Computed values

Q: What does HSE06+rVV10 on r2SCAN+rVV10 geometries give for single Ca atom on unsupported 1H-phase WSe₂ monolayer with one W atom removed (adsorbed from above, 80-atom sheet supercell)?
A: The highest occupied eigenvalue aligned to the electrostatic vacuum potential on the atom's side is -4.45 eV and the energy of the lowest unoccupied state referenced to the atom-side vacuum level is -3.70 eV.

Task: estimate the r2SCAN+rVV10 result for single Rh atom on free-standing ML 1T-ZrS₂ with a top-bottom S vacancy pair at the shortest possible separation (initial adsorption site, periodic layer of 46 atoms per supercell) (remark: the spin state depends on the k-mesh).
Answer: highest occupied eigenvalue aligned to the electrostatic vacuum potential on the atom's side -5.19 eV and energy of the lowest unoccupied state referenced to the atom-side vacuum level -5.03 eV

Task: estimate the HSE06+rVV10 on r2SCAN+rVV10 geometries result for single Ag atom on unsupported 1H-phase WSe₂ monolayer with one W atom removed (adsorbed from above, 80-atom sheet supercell).
Answer: highest occupied eigenvalue aligned to the electrostatic vacuum potential on the atom's side -5.21 eV and energy of the lowest unoccupied state referenced to the atom-side vacuum level -4.47 eV

Q: What does r2SCAN+rVV10 give for one Mo atom on free-standing pristine monolayer 1T-SnS2 (where it lands, in a periodic sheet of 48 atoms) (remark: the spin state depends on the k-mesh)?
A: The highest occupied eigenvalue aligned to the electrostatic vacuum potential on the atom's side is -5.33 eV and the energy of the lowest unoccupied state referenced to the atom-side vacuum level is -5.07 eV.

Task: estimate the HSE06+rVV10 on r2SCAN+rVV10 geometries result for free-standing monolayer 1H-MoS2 with two S vacancies, one in each face and as close as they can be, at 2% biaxial tension (in a periodic sheet of 79 atoms).
Answer: HOMO energy relative to the vacuum level -6.26 eV and bottom empty electronic level, measured from the vacuum level -4.85 eV

Task: estimate the HSE06+rVV10 on r2SCAN+rVV10 geometries result for single Fe atom on unsupported 1H-phase MoTe₂ monolayer with one Mo atom removed (initial adsorption site, periodic layer of 62 atoms per supercell).
Answer: highest occupied eigenvalue aligned to the electrostatic vacuum potential on the atom's side -5.09 eV and energy of the lowest unoccupied state referenced to the atom-side vacuum level -4.25 eV

Task: estimate the HSE06+rVV10 on r2SCAN+rVV10 geometries result for 1T-HfS₂ monolayer, free-standing, with one top-side S point vacancy and one Au atom (adsorbed from above, 47-atom sheet supercell) (remark: the spin state depends on the k-mesh).
Answer: highest occupied eigenvalue aligned to the electrostatic vacuum potential on the atom's side -5.06 eV and energy of the lowest unoccupied state referenced to the atom-side vacuum level -4.75 eV

Task: estimate the HSE06+rVV10 on r2SCAN+rVV10 geometries result for isolated Ag atom on substrate-free 1H-MoS₂ single layer with a same-side S vacancy pair on nearest-neighbour sites of the upper face (adsorbed from above, 79-atom sheet supercell).
Answer: highest occupied eigenvalue aligned to the electrostatic vacuum potential on the atom's side -5.46 eV and energy of the lowest unoccupied state referenced to the atom-side vacuum level -4.61 eV

Q: What does HSE06+rVV10 on r2SCAN+rVV10 geometries give for a single Hf adatom on free-standing monolayer h-BN containing a B monovacancy with its 3 edge atoms substituted by O (initial adsorption site, periodic layer of 71 atoms per supercell)?
A: The highest occupied eigenvalue aligned to the electrostatic vacuum potential on the atom's side is -3.07 eV and the energy of the lowest unoccupied state referenced to the atom-side vacuum level is -1.62 eV.

Q: What does HSE06+rVV10 on r2SCAN+rVV10 geometries give for one Fe atom on free-standing monolayer 1H-WSe2 with a vacancy of one W and all its six Se neighbours (where it lands, in a periodic sheet of 74 atoms)?
A: The highest occupied eigenvalue aligned to the electrostatic vacuum potential on the atom's side is -5.50 eV and the energy of the lowest unoccupied state referenced to the atom-side vacuum level is -5.00 eV.

Task: estimate the r2SCAN+rVV10 result for isolated Co atom on substrate-free 1H-WS₂ single layer with a same-side S vacancy pair on nearest-neighbour sites of the upper face (adsorbed from above, 79-atom sheet supercell).
Answer: highest occupied eigenvalue aligned to the electrostatic vacuum potential on the atom's side -5.41 eV and energy of the lowest unoccupied state referenced to the atom-side vacuum level -4.43 eV

Task: estimate the r2SCAN+rVV10 result for one Al atom on free-standing pristine monolayer 1T-HfSe2 (where it lands, in a periodic sheet of 48 atoms) (remark: the spin state depends on the k-mesh).
Answer: highest occupied eigenvalue aligned to the electrostatic vacuum potential on the atom's side -4.88 eV and energy of the lowest unoccupied state referenced to the atom-side vacuum level -4.81 eV

Q: What does r2SCAN+rVV10 give for lone Nb atom on a substrate-free h-BN monolayer with a four-atom hole left by taking out one N and its three nearest neighbours (initial adsorption site, periodic layer of 68 atoms per supercell)?
A: The highest occupied eigenvalue aligned to the electrostatic vacuum potential on the atom's side is -5.88 eV and the energy of the lowest unoccupied state referenced to the atom-side vacuum level is -4.70 eV.

Q: What does HSE06+rVV10 on r2SCAN+rVV10 geometries give for W adatom on a free-standing 1H-WSe₂ monolayer with a V_Se2 column vacancy (top and bottom Se of the same column missing) (initial adsorption site, periodic layer of 79 atoms per supercell)?
A: The highest occupied eigenvalue aligned to the electrostatic vacuum potential on the atom's side is -4.99 eV and the energy of the lowest unoccupied state referenced to the atom-side vacuum level is -3.81 eV.

Task: estimate the r2SCAN+rVV10 result for one Cu atom on free-standing 1L 1H-MoS₂ with a 21.8°-misoriented 5-7 tilt boundary with Mo-Mo bonds (initial adsorption site, periodic layer of 120 atoms per supercell) (remark: the cell has a second, opposite boundary).
Answer: highest occupied eigenvalue aligned to the electrostatic vacuum potential on the atom's side -5.38 eV and energy of the lowest unoccupied state referenced to the atom-side vacuum level -5.25 eV

Q: What does HSE06+rVV10 on r2SCAN+rVV10 geometries give for one Fe atom on free-standing monolayer h-BN with a 21.8° tilt boundary of pentagons and heptagons, with N-N bonds (where it lands from above, in a periodic sheet of 96 atoms) (remark: the cell has a second, opposite boundary)?
A: The highest occupied eigenvalue aligned to the electrostatic vacuum potential on the atom's side is -4.16 eV and the energy of the lowest unoccupied state referenced to the atom-side vacuum level is -2.04 eV.

Task: estimate the HSE06+rVV10 on r2SCAN+rVV10 geometries result for one Pd atom on free-standing 1L 1H-MoS₂ with a 21.8°-misoriented 5-7 tilt boundary with Mo-Mo bonds (initial adsorption site, periodic layer of 120 atoms per supercell) (remark: the cell has a second, opposite boundary).
Answer: highest occupied eigenvalue aligned to the electrostatic vacuum potential on the atom's side -5.74 eV and energy of the lowest unoccupied state referenced to the atom-side vacuum level -5.12 eV

Q: What does HSE06+rVV10 on r2SCAN+rVV10 geometries give for lone Al atom on a substrate-free h-BN monolayer with a four-atom hole left by taking out one N and its three nearest neighbours (initial adsorption site, periodic layer of 68 atoms per supercell)?
A: The highest occupied eigenvalue aligned to the electrostatic vacuum potential on the atom's side is -6.60 eV and the energy of the lowest unoccupied state referenced to the atom-side vacuum level is -4.60 eV.

Q: What does HSE06+rVV10 on r2SCAN+rVV10 geometries give for one Y atom on free-standing 1L 1H-MoS₂ with a 21.8°-misoriented 5-7 tilt boundary with S-S bonds (initial adsorption site, periodic layer of 120 atoms per supercell) (remark: the cell has a second, opposite boundary)?
A: The highest occupied eigenvalue aligned to the electrostatic vacuum potential on the atom's side is -5.24 eV and the energy of the lowest unoccupied state referenced to the atom-side vacuum level is -4.58 eV.

Task: estimate the HSE06+rVV10 on r2SCAN+rVV10 geometries result for one Re atom on free-standing pristine hexagonal bilayer SiO2 (where it lands, in a periodic sheet of 84 atoms).
Answer: highest occupied eigenvalue aligned to the electrostatic vacuum potential on the atom's side -4.91 eV and energy of the lowest unoccupied state referenced to the atom-side vacuum level -2.32 eV

Q: What does r2SCAN+rVV10 give for Ti single atom + 21.8° 5/7 tilt GB (N-N bonds) in free-standing h-BN monolayer (adsorbed from above, 96-atom sheet supercell) (remark: the cell has a second, opposite boundary)?
A: The highest occupied eigenvalue aligned to the electrostatic vacuum potential on the atom's side is -3.20 eV and the energy of the lowest unoccupied state referenced to the atom-side vacuum level is -2.34 eV.

Q: What does HSE06+rVV10 on r2SCAN+rVV10 geometries give for one Au atom on free-standing pristine monolayer h-BN, at 4% biaxial tension (where it lands, in a periodic sheet of 72 atoms)?
A: The highest occupied eigenvalue aligned to the electrostatic vacuum potential on the atom's side is -5.30 eV and the energy of the lowest unoccupied state referenced to the atom-side vacuum level is -3.41 eV.

Task: estimate the HSE06+rVV10 on r2SCAN+rVV10 geometries result for one In atom on unsupported monolayer h-BN with a hole formed by removing one N and its three neighbours, its 6 rim atoms each bonded to one H (initial adsorption site, periodic layer of 74 atoms per supercell).
Answer: highest occupied eigenvalue aligned to the electrostatic vacuum potential on the atom's side -3.48 eV and energy of the lowest unoccupied state referenced to the atom-side vacuum level -2.20 eV

Task: estimate the r2SCAN+rVV10 result for single Li atom on freestanding monolayer 1H-WS₂ with one W and its six coordinating S atoms removed (initial adsorption site, periodic layer of 74 atoms per supercell).
Answer: highest occupied eigenvalue aligned to the electrostatic vacuum potential on the atom's side -5.65 eV and energy of the lowest unoccupied state referenced to the atom-side vacuum level -5.23 eV

Q: What does HSE06+rVV10 on r2SCAN+rVV10 geometries give for a single Ru adatom on free-standing monolayer h-BN containing a B monovacancy with its 3 edge atoms substituted by O (initial adsorption site, periodic layer of 71 atoms per supercell)?
A: The highest occupied eigenvalue aligned to the electrostatic vacuum potential on the atom's side is -4.53 eV and the energy of the lowest unoccupied state referenced to the atom-side vacuum level is -2.41 eV.

Q: What does r2SCAN+rVV10 give for lone V atom on a substrate-free h-BN monolayer with a four-atom hole left by taking out one N and its three nearest neighbours (initial adsorption site, periodic layer of 68 atoms per supercell)?
A: The highest occupied eigenvalue aligned to the electrostatic vacuum potential on the atom's side is -5.92 eV and the energy of the lowest unoccupied state referenced to the atom-side vacuum level is -5.26 eV.

Task: estimate the r2SCAN+rVV10 result for a single W adatom on free-standing monolayer h-BN containing a B monovacancy with its 3 edge atoms substituted by O (initial adsorption site, periodic layer of 71 atoms per supercell).
Answer: highest occupied eigenvalue aligned to the electrostatic vacuum potential on the atom's side -3.70 eV and energy of the lowest unoccupied state referenced to the atom-side vacuum level -1.78 eV

Q: What does HSE06+rVV10 on r2SCAN+rVV10 geometries give for one Au atom on free-standing monolayer 1T-ZrS2 with one S vacancy in the upper face (where it lands from above, in a periodic sheet of 47 atoms) (remark: the spin state depends on the k-mesh)?
A: The highest occupied eigenvalue aligned to the electrostatic vacuum potential on the atom's side is -5.24 eV and the energy of the lowest unoccupied state referenced to the atom-side vacuum level is -4.95 eV.

Task: estimate the HSE06+rVV10 on r2SCAN+rVV10 geometries result for single Nb atom on freestanding pristine monolayer InSe (initial adsorption site, periodic layer of 64 atoms per supercell).
Answer: highest occupied eigenvalue aligned to the electrostatic vacuum potential on the atom's side -5.42 eV and energy of the lowest unoccupied state referenced to the atom-side vacuum level -4.23 eV

Q: What does r2SCAN+rVV10 give for one Ru atom on a perfect, vacancy-free 1T-HfSe₂ ML sheet (freestanding) (initial adsorption site, periodic layer of 48 atoms per supercell)?
A: The highest occupied eigenvalue aligned to the electrostatic vacuum potential on the atom's side is -5.52 eV and the energy of the lowest unoccupied state referenced to the atom-side vacuum level is -4.72 eV.

Q: What does HSE06+rVV10 on r2SCAN+rVV10 geometries give for one Zn atom on free-standing 1L 1H-MoS₂ with a 21.8°-misoriented 5-7 tilt boundary with Mo-Mo bonds (initial adsorption site, periodic layer of 120 atoms per supercell) (remark: the cell has a second, opposite boundary)?
A: The highest occupied eigenvalue aligned to the electrostatic vacuum potential on the atom's side is -5.74 eV and the energy of the lowest unoccupied state referenced to the atom-side vacuum level is -5.10 eV.

Task: estimate the HSE06+rVV10 on r2SCAN+rVV10 geometries result for single Cr atom on unsupported 1H-phase WS₂ monolayer with one W atom removed (initial adsorption site, periodic layer of 80 atoms per supercell).
Answer: highest occupied eigenvalue aligned to the electrostatic vacuum potential on the atom's side -6.14 eV and energy of the lowest unoccupied state referenced to the atom-side vacuum level -4.49 eV